Calculated properties

| formula | space group | theory | result | experiment |
|---|---|---|---|---|
| Ta | P63/mmc | r²SCAN | theoretical band gap with spin-orbit coupling 0.00 eV | Ta (phase not stated): band gap 0 eV (a metal, no gap) |
| CeTeO5 | C2/c | r²SCAN shifted to the HSE06 gap | refractive index at long wavelengths 2.06; electronic permittivity 4.25; refractive index at 589 nm 2.14; birefringence at long wavelengths 0.211; birefringence at 589 nm 0.253; Abbe number 16 | - |
| ZnVO3 | Cmcm | r²SCAN+U | electron density of states mass 4.2 m_e; effective density of conduction states at 300 K 2.2e+20 per cm³; distance to the next conduction band of its spin 0.00 eV; distance to the conduction bottom of the other spin 0.34 eV; hole mass 8.4 m_e; hole density of states mass 14 m_e | - |
| Ho2Fe2Si2C | C2/m | r²SCAN | mean Bader charge (Ho) 1.63 e; mean Bader charge (Fe) -0.15 e; mean Bader charge (Si) -0.74 e; mean Bader charge (C) -1.47 e | - |